First-principles data

With PBEsol, we obtain for BeZnS2 in P-4m2 (-3.6% uniaxial strain along [001], other dimensions held) an average nearest-neighbor distance of 2.142 Å, a shortest center-to-vertex distance in the Zn coordination polyhedron of 2.266 Å and a largest Zn–ligand distance in the first coordination shell of 2.266 Å.